compound	case	method	remark	vertical transition level relative to the a-Si₃N₄ valence band maximum, q = 0 → -1 [eV]	relaxation energy after the vertical transition from charge 0 to -1 [eV]	vertical transition level relative to the a-Si₃N₄ valence band maximum, q = -1 → 0 [eV]	relaxation energy after the vertical transition from charge -1 to 0 [eV]	configuration coordinate displacement ΔQ for the 0/-1 transition [amu^½ Å]
V_N near the interface of SiO₂ and Si₃N₄, with SiO₂ on top	1.8 Å into the amorphous Si3N4 from interface 1, at a site bonded to 3 Si	hybrid DFT (HSE06)	one site in one model; a metastable level; the defect moves or rebonds away from this site; this method missed its lab check; includes rebonding	4.29	1.95	1.04	1.30	16.7